Simulation summary

Task: estimate the r2SCAN+rVV10 result for La3GeN [Pm-3m] (remark: metallic, and in good metals electrons carry most of the heat).
Answer: Pugh ratio (K/G) 1.78, longitudinal sound velocity v_L 4.56 km s⁻¹, transverse elastic wave velocity v_t 2.58 km s⁻¹, Debye velocity 2.87 km s⁻¹, Debye temperature 292 K and minimum lattice thermal conductivity κ_min 0.63 W/m-K